Al2CuAgS4 in I-42m by LDA (remark: without LO-TO splitting) → highest zone-center phonon frequency 452 cm-1
Sc2Zr2CoNiZn2 in I4mm, at 8 GPa by r2SCAN (remark: without LO-TO splitting) → highest zone-center phonon frequency 285 cm-1
PtAu5 in C2/m, at 8 GPa by EAM (force field) (remark: without LO-TO splitting) → highest zone-center phonon frequency 152 cm-1
CaPbCl4 in P4/mmm by r2SCAN (remark: without LO-TO splitting) → highest zone-center phonon frequency 221 cm-1
Ba2Ir in P63mc by PBEsol (remark: without LO-TO splitting) → highest zone-center phonon frequency 109 cm-1
rammelsbergite (NiAs2) in Pnnm by r2SCAN (remark: without LO-TO splitting) → highest zone-center phonon frequency 292 cm-1
CsOsF6 in R-3, -1.5% uniaxial strain along [1-100] by HSE06 (remark: without LO-TO splitting) → highest zone-center phonon frequency 693 cm-1
D022 VNi3 in I4/mmm, -1.5% biaxial strain in the (001) plane by r2SCAN (remark: without LO-TO splitting) → highest zone-center phonon frequency 295 cm-1